DFT results

Within PBEsol on r²SCAN+rVV10 geometries, a free-standing (101) film of 6 cation layers cut from tetragonal (P42/nmc) HfO2 (indexed on a 3.6 × 3.6 × 5.2 Å cell, bare, doped with 2 Gd for Hf and 1 O vacancy per 45 Å² cell, dopants in the second cation layer) (remark: the same calculation in r2SCAN+rVV10 missed its lab check; the doped film is only metastable; the doped film is only metastable with the dopants in the middle) is found to have a ΔE$_{seg}$ with respect to the film centre (negative favours segregation) of -0.474 eV per Gd.
Within HSE06, a W$_{\mathrm{Hf}}$-Va$_{\mathrm{Zr}}$ pair in HfZrO$_{4}$ (Pc) (ordered alloy, lowest-energy configuration for each charge state) (remark: not checked against measurements) is found to have a relaxation volume for q = -3, E$_{F}$ at the VBM of 5.9 Å3 and a V$_{rel}$ (q = -3, E$_{F}$ = CBM) of 0.6 Å3.
Within r²SCAN, a Zn atom (with a share of the trapped electrons; neighbours O at 2.01, 2.01 and 2.26 Å; nearest metal Zn at 2.44 Å; 2.42 Å from the defect) at an O vacancy (charge 0; the missing O was bonded to 1 Ga and 2 Zn; nearest metals Zn at 1.8 Å, Zn at 2.4 Å, Ga at 3.5 Å, Zn at 3.6 Å and Zn at 3.6 Å) in amorphous InGaZnO$_{4}$ (a-InGaZnO$_{4}$) (remark: not checked against measurements; a learned potential made the glass; it may ionize in a larger cell; includes a lasting rearrangement of the glass; with the core hole its sign may differ) is found to have an initial-state Zn 1s core-level binding energy shift relative to the Zn average in the defect-free film of -0.07 eV and a defect-induced initial-state shift in the Zn 1s binding energy of the same atom of 0.03 eV.
the gas-phase dissociative electron attachment e⁻ + Nb(NtBu)Br2 → NbBr2⁻ + NtBu was studied in r²SCAN-D4//ωB97X-D3(BJ) (remark: not checked against measurements; a ground state's spin is unsure), where its 0 K thermochemical threshold energy equals 3.66 eV.
Within PBEsol, planar-constrained hexagonal h-GaN with 33.3% of the cations replaced by Y (epitaxially strained to the (0001) plane of the wurtzite phase at 0% biaxial strain, single Ga$_{32}$Y$_{16}$N$_{48}$ SQS) (remark: not checked against measurements) is found to have a total energy difference with respect to the wurtzite-phase film of 306.6 meV per formula unit.
the gas-phase dissociative electron attachment e⁻ + AsH2(NMe2) → AsH2⁻ + NMe2 was studied in r²SCAN-D4//ωB97X-D3(BJ) (remark: not checked against measurements), where its 0 K thermochemical threshold energy equals 0.86 eV.
Sn on Zn's site with added H near the interface of amorphous Al2O3 on amorphous InGaZn4O7 (2.3 Å into the amorphous InGaZn4O7 from interface 1) was studied in HSE06 (remark: one site in one model), where its total spin moment in charge state +1 equals 0.00 μ_B.
AlN (wurtzite), Sc content 25% of cation sites ((0001) film, in-plane biaxial strain +3%, a single quasi-random Al$_{36}$Sc$_{12}$N$_{48}$ configuration) was studied in r²SCAN (remark: not checked against measurements), where its cell length a equals 3.320 Å and its unit-cell parameter c equals 4.841 Å.
BOC(CH$_{3}$)(CHC(CH$_{3}$)(O))* → acac* + B* on the Co(0001) surface (acac: acetylacetonate) was studied in optB88-vdW//rev-vdW-DF2 (remark: the same calculation in rev-vdW-DF2 missed its lab check; only an estimate, as no saddle converged), where its forward barrier E$_{a}$,fwd, referenced to the adsorbed reactant equals 1.80 eV.
Within B2GP-PLYP-D3(BJ)//ωB97X-D3(BJ), the gas-phase dissociative ionization e⁻ + HfClBr3 → HfBr3⁺ + Cl + 2 e⁻ (remark: not checked against measurements) is found to have a 0 K thermochemical threshold energy of 12.77 eV.
Within HSE06 on r²SCAN geometries, a Ga atom (bonded to 4 O; 4.00 Å from the defect) at an O vacancy holding two H (charge 0; as two H on metals; the missing O was bonded to 3 In and 1 Zn; nearest metals In at 2.1 Å, Zn at 2.3 Å, In at 2.5 Å, In at 2.6 Å and Zn at 3.4 Å) in amorphous In-Ga-Zn oxide (In:Ga:Zn = 1:1:2) (remark: such values missed their lab check; a learned potential made the glass; includes a lasting rearrangement of the glass) is found to have a ⁷¹Ga NMR quadrupolar coupling parameter C_Q of 15.5 MHz.
the reaction AlI4* → AlI3* + I* on Al/Sc-terminated Al3Sc(111) was studied in r²SCAN+rVV10//rev-vdW-DF2 (remark: this method puts whole depositions too far uphill), where its Δ$_{r}$E for separately adsorbed species equals -1.05 eV.
o-HfO$_{2}$ (Pca2₁, polar) with 1.56% of O sites vacant and uncompensated ((001) layer strained +2% along both in-plane axes, Hf$_{32}$O$_{63}$ cell, single ferroelectric domain, long axis labeled 1, polarized along axis 3 relative to the fluorite structure) was studied in LDA (remark: not checked against measurements), where its elastic modulus C11 equals 339 GPa, its elastic modulus C22 equals 388 GPa, its elastic modulus C33 equals 347 GPa, its elastic modulus C23 equals 117 GPa, its elastic modulus C13 equals 101 GPa and its elastic modulus C12 equals 117 GPa.
Within BEEF-vdW on rescaled rev-vdW-DF2 geometries, C in place of one Mo atom 1.4 Å below the Mo(100) surface (C relaxes off the site) (remark: the same calculation in rev-vdW-DF2 missed its lab check on pure metals; metastable, as a structure with a displaced host atom lies lower) is found to have a substitution energy E$_{subst}$ with CH$_{4}$ gas minus 2 H$_{2}$ as the C source and solid Mo as the Mo sink of 2.22 eV and an energy of the impurity at this site relative to the same kind of site 4.6 Å deep (negative means more stable here) of -1.65 eV.
a neutral I atom interacting with a neutral Tl atom in vacuum (lowest state found, E(AB) − E(A) − E(B)) was studied in scalar-relativistic PBE0 (remark: not checked against measurements; lacks spin-orbit coupling, which matters here), where its interaction energy ΔE$_{int}$ at 2 Å equals 3.505 eV, its interaction energy ΔE$_{int}$ at 2.2 Å equals -0.588 eV and its interaction energy ΔE$_{int}$ at 2.4 Å equals -2.523 eV.
the gas-phase ion-pair formation e⁻ + AlMe → Al⁺ + CH3⁻ + e⁻ was studied in r²SCAN-D4//ωB97X-D3(BJ) (remark: not checked against measurements), where its 0 K thermochemical threshold energy equals 9.09 eV.